- trigonal LiPtTe₂ (No. 164): r2SCAN+rVV10, for the best-conducting or the mean polarisation (remark: above a zero of ε1 at 1.70 eV that is too damped to count) first plasmon energy Ep (best-conducting or mean polarisation) 18.32 eV
- orthorhombic TiTaO₃N (No. 19): r2SCANh ε_inf 7.15, wavenumber of the lowest optical phonon at the Γ point 94 1/cm, maximum zone-center phonon frequency with LO-TO splitting 864 1/cm